When orthorhombic Sc5Rh2In4 (Pbam) is calculated with r²SCAN, the energy of formation is -0.77 eV per atom.
When tetragonal Lu2InH (I-4m2) is calculated with r²SCAN, the energy of formation is -0.59 eV per atom.